ZrTiN2 (space group C2/m) by MS2 → calculated VBM–CBM gap 0.00 eV
double perovskite La<sub>2</sub>LiO<sub>6</sub>Ta, strained +1.2% in shear between [100] and [010] by DFT (r2SCAN) → calculated VBM–CBM gap 4.47 eV
tetragonal PbSn<sub>4</sub>Te<sub>5</sub> (space group I4/m) by DFT (PBEsol) → calculated VBM–CBM gap 0.00 eV
orthorhombic Nb<sub>2</sub>NiV (space group Ama2), uniaxial [010] strain of +1.6% by HSEsol+SOC → calculated VBM–CBM gap 0.00 eV